DFT results

According to r²SCAN, ZnGaAlSe4 in I-4 has a highest infrared-active longitudinal optical mode frequency of 395 cm⁻¹. According to HSE06 + spin-orbit coupling, Zr2NiAs2 in P63/mmc has an intrinsic Seebeck coefficient along the a axis at 300 K of -11 μV K⁻¹, an intrinsic Seebeck coefficient along the a axis at 600 K of -21 μV K⁻¹, an intrinsic Seebeck coefficient along the a axis at 900 K of -26 μV K⁻¹, an intrinsic Seebeck coefficient along the c axis at 300 K of -17 μV K⁻¹, an intrinsic Seebeck coefficient along the c axis at 600 K of -33 μV K⁻¹ and an intrinsic Seebeck coefficient along the c axis at 900 K of -45 μV K⁻¹.